Computed values

With r2SCAN, we obtain for CeNiHg (P6̄2m, #189) a volume per atom of 20.3 Å³/atom.
Calculations on Hg₂SSe (Pmmn, #59) with PBEsol (remark: doubtful) yield a D(E) averaged from about 0.2 eV below to about 0.2 eV above E_F of 0.469 states/eV per atom.
With AK13, we obtain for NaAg3HfTe4 (P-43m) (+2.4% uniaxial strain along [001]) a harmonic mean of the directional hole effective masses of 0.759 m0.
Calculations on In₂GaBN₄ (R3m, #160) with SG4 yield a calculated smallest direct gap of 0.289 eV.
Calculations on C₄H₆N₂Te₂Ge (Pmmn, #59) (at 1 GPa) with DD-r2SCANH+SOC yield a calculated band-gap energy of 4.34 eV.
Calculations on Hf₃Zr₂TiAg₆ (Cmm2, #35) with PBEsol yield a volume per atom of 18.6 Å³/atom.
Calculations on BaVAsO₆ (P3̄1c, #163) with PBEsol yield a calculated band-gap energy of 1.44 eV.
Calculations on Au₂Mo₂O₇ (P1̄, #2) with SevenNet-0 (machine-learned potential) yield a lowest zone-center optical phonon frequency (negative if imaginary) of 35.97 cm^-1.